At the DFT-PBEsol level, the (112̄0) surface plane of Li₄ZnN₂ (space group R3̄m, no. 166) (t_film = 3.6 Å) shows a surface energy γ of 0.74 J/m2. At the DFT (r2SCAN) level, the (112̄0) surface plane of Sc₂C (space group P3̄m1, no. 164) (t_film = 9.9 Å) shows a vacuum work function of 3.03 eV. According to DFT-PBEsol, La₅Si₂Sb (space group Fmmm, no. 69) has a density of electronic states g(E) within roughly 0.4 eV on either side of the Fermi level of 1.188 states/eV per atom. According to r2SCAN+SOC, the (0 0 1) surface plane of LaRhBN (space group P4/nmm, no. 129) (t_film = 14.9 Å) (remark: doubtful: it includes the strain energy of another functional's geometry) has a surface energy γ of 1.03 J/m2. According to MACE-MPA-0 (machine-learned potential), HfZr₂Fe₆Al₃ (space group Immm, no. 71) has a polycrystalline shear wave velocity of 3.354 km/s and a Debye temperature from elastic wave velocities of 460.2 K. At the DFT (r2SCAN) level, the (101̄0) surface plane of AuRhO₂ (space group P6₃/mmc, no. 194) (t_film = 5.3 Å) shows a calculated band gap of 0.22 eV. According to HSEsol, Sc₂Te₃ (space group C2/m, no. 12) has a calculated band gap of 0.58 eV. At the DFT-PBEsol level, a Ge atom occupying a Si lattice site (Ge_Si) in Mg₃Si₂ (space group P4/mbm, no. 127) (1 in every 16 substituted) shows a density of electronic states g(E) within roughly 0.4 eV on either side of the Fermi level of 0.292 states/eV per atom. At the BEEF-vdW level, TiRePd₅Cu (space group Immm, no. 71) shows a density of electronic states g(E) within roughly 0.4 eV on either side of the Fermi level of 1.299 states/eV per atom. At the PET-OMat-S (machine-learned potential) level, La₄CoPd₃Ge₄N₄ (space group I4̄2m, no. 121) shows a formation energy of -0.93 eV/atom. According to DFT (r2SCAN), MgSnSi₂O₆ (space group C2/c, no. 15) has a formation energy of -2.63 eV/atom. According to DFT (r2SCAN), PtCoCu₂Al₄ (space group I4/mmm, no. 139) has an optical reflectivity at a wavelength of 589 nm of 47.83 %, an index of refraction at 589 nm of 3.147, an extinction coefficient at 589 nm of 2.633 and an extinction coefficient at 193 nm of 2.168. According to r2SCAN+rVV10, Ni3Sn7 (space group Im-3m) (remark: doubtful) has a density of electronic states g(E) within roughly 0.4 eV on either side of the Fermi level of 0.483 states/eV per atom. In the lab, undoped ZnGeN2 (Pna21) shows a band gap of 3.4 eV (direct). According to B3PW91, V substituting for Ge in orthorhombic ZnGeN2 (space group Pna21) (1 in 8) (remark: doubtful) has a calculated largest eigenvalue gap in the neighborhood of the Fermi level of 2.653 eV. According to r2SCAN+D3(BJ)-ATM, Rb₂OsF₂Br₄ (space group C2/m, no. 12) has a maximum local spin moment of 1.135 Bohr magnetons. According to r2SCAN+rVV10, a sheet of Pt3TeS4Se (space group R3) (2 layers) has a cleavage energy of 0.46 J/m2.